strontium indium plutonium bromide (SrInPuBr₆) [No. 163] | r2SCAN+U | magnetization M: 0.56 μB per atom
CsFeInH6 [P312] | r2SCAN meta-GGA | formation energy per atom: -0.07 eV/atom